Compound & Space group & Functional & Bulk modulus [GPa] \\
\hline
strontium hexafluorogermanate (SrGeF$_6$) & Fm-3m & PET-MAD-S 1.6 (machine-learned potential) & 55 \\
Fe$_3$Co$_3$Ni & I4mm & EAM (force field) & 146 \\